Calculations on the reaction MoF6 → MoF5* + F* at a full inhibitor layer of butylphosphonic acid (bound by BuPO3H2 + OH* → PC4H10O3* + H2O; 5.4 per nm²), less one molecule per cell, on OH-terminated amorphous Al2O3 (7.2 OH nm⁻²) (1.11 nm² surface unit cell, gas-phase pressure of 10 Pa) with transition-state theory on optB88-vdW//r2SCAN+rVV10 (remark: not checked against measurements; a higher saddle may lie on the way; an unconfirmed saddle; one patch of a glass that a learned potential made; the reference layer relaxed to a lower form; the slab has a lower form; with estimated vibrations) yield a log10 of the rate constant of the reaction from the adsorbed state in s⁻¹ (400 °C) of 2.2.
With transition-state theory on r2SCAN+rVV10, we obtain for the reaction MoO2Cl2 → MoOCl2* + O* at a full inhibitor layer of butanethiol (bound by BuSH → C4H9S* + ½ H2; 6.1 per nm²) on clean W(110) surface (1.48 nm² surface unit cell, gas-phase pressure of 10 Pa) (remark: not checked against measurements; from a constrained structure, not a true saddle; the adsorbed precursor is ionized, so this holds only at about one per cell; the inhibitors move aside, over an unknown barrier; the top may be a constrained point on the way into the layer; with estimated vibrations) a log10 of the prefactor of the reaction from the adsorbed state in s⁻¹ (400 °C) of 12.2 and a log10 of the rate constant of the reaction from the adsorbed state in s⁻¹ (400 °C) of -7.6.
With r2SCAN+rVV10, we obtain for the reaction Ru(PhEt)(Et-chd) → Ru(PhEt)* + Et-chd (Ru(PhEt)(Et-chd) = (1-ethyl-1,4-cyclohexadiene)(ethylbenzene)ruthenium) on wurtzite CoO(0001) with 5.7 bridging OH per nm² (a model of cobalt's native oxide) (1.40 nm² cell) (remark: this method missed its lab check on barriers; a lower path may exist) a transition-state energy (relative to the separated reactants) of 0.24 eV.
Calculations on H2 adsorbed on amorphous HfO2 with 6.7 OH per nm², carrying the product of O-H* + WF6 → O-WF5* + HF (1.19 nm² cell) with transition-state theory on ωB97M-V//r2SCAN+rVV10 (remark: not checked against measurements; one patch of a glass that a learned potential made; the precursor's own reaction is doubtful) yield a log10 of the rate constant of molecular desorption in s⁻¹ (150 °C) of 12.7, a log10 of the rate constant of molecular desorption in s⁻¹ (250 °C) of 12.9, a log10 of the rate constant of molecular desorption in s⁻¹ (350 °C) of 13.0 and a log10 of the rate constant of molecular desorption in s⁻¹ (450 °C) of 13.0.